Computed values

crystal; system; theory; remark; result
bare θ-TaN(0001), ending in Ta; "surface Ta atom (bonded to 3 N, and to Cl and Mo of the adsorbate; level with the adsorbate-free surface's top heavy atom) beside reacted MoCl5 (split into Cl2Mo (on Ta) and 3 × Cl (on Ta)), adsorption density 1.12 nm⁻²"; RPBE ΔSCF on r²SCAN+rVV10 geometries; "its lab check passed, but had no case like this; the surface is metastable, as it has a lower form; its calibration, in a metal, may not carry over; other products may be lower"; BE(Ta 4f7/2) relative to the Fermi edge with single-line experimental calibration 22.53 eV
bare Ta(110); "surface Ta atom (bonded to 10 Ta, and to F and S of the adsorbate; level with the adsorbate-free surface's top heavy atom; one of 2 alike) beside reacted SF6 (split into FS (on Ta) and 5 × F (on Ta)), coverage 0.81 per nm²"; RPBE ΔSCF on r²SCAN+rVV10 geometries; "its lab check passed, but had no case like this; other products may be lower"; "BE(Ta 4f7/2) relative to the Fermi edge with single-line experimental calibration 22.21 eV; Ta 4f7/2 chemical shift referenced to the substrate's own Ta 4f7/2 line 0.64 eV"
clean (0001)-oriented α-Al2O3 surface; Ta atom (bonded to 4 N, and to O of the surface) of intact adsorbed Ta(NtBu)(NEt2)3, adsorption density 0.73 nm⁻²; r²SCAN ΔSCF on r²SCAN+rVV10 geometries; "its lab check passed, but had no case like this; partly dissociated, with a bond stretched by over 18%; its calibration, in a metal, may not carry over; less sure for a transition metal in a compound"; Ta 4f7/2 core ionization energy (relative to the vacuum level of the surface with no adsorbate, calibrated using one experimental peak) 30.04 eV